Calculated properties

We ran RPBE//r²SCAN+rVV10 on the reaction Mo(CO)6 → Mo(CO)5* + CO* on clean (100) surface of TiN (cell footprint 1.16 nm²) (remark: not checked against measurements) and found that its reaction energy (from the separated reactants to the adsorbed products, with the surface annealed) is 0.32 eV.
We ran rev-vdW-DF2//r²SCAN+rVV10 on the reaction CoCp(CO)2 → Co(C5H5)(CO)* + CO (CoCp(CO)2 = dicarbonyl(cyclopentadienyl)cobalt) at a full inhibitor layer of bis(dimethylamino)dimethylsilane (bound by SiMe2(NMe2)2 + H* → SiC4H12N* + C2H7N; 2.1 per nm²) on amorphous SiO2 with 4.1 OH per nm² (1.45 nm² cell) (remark: not checked against measurements; one patch of a glass that a learned potential made; the slab has a lower form) and found that its reaction energy (from the separated reactants to the adsorbed products) is 1.66 eV and its reaction energy (from the separated reactants to the separated products) is 1.80 eV.
We ran r²SCAN+rVV10 on the reaction Ru(tmm)(CO)3 → Ru(tmm)(CO)2* + CO* (Ru(tmm)(CO)3 = tricarbonyl(trimethylenemethane)ruthenium) at a full inhibitor layer of acetone (bound by acetone → C3H5O* + ½ H2; 4.4 per nm²), less one molecule per cell, on bare ruthenium(0001) (cell footprint 1.57 nm²) (remark: not checked against measurements; the inhibitors move aside, over an unknown barrier) and found that its reaction energy (from the separated reactants to the adsorbed products) is -1.93 eV.
We ran optB88-vdW//r²SCAN+rVV10 on the reaction HfCl4 → HfCl3* + Cl* at a full inhibitor layer of 1,3-dimethylimidazol-2-ylidene (bound by IMe + H* → C5H9N2*; 0.8 per nm²) on amorphous HfO2 with 6.7 OH per nm² (1.19 nm² cell) (remark: not checked against measurements; in the adsorbed product the ligand only bridges to the surface; one patch of a glass that a learned potential made) and found that its reaction energy (from the separated reactants to the adsorbed products) is -2.76 eV.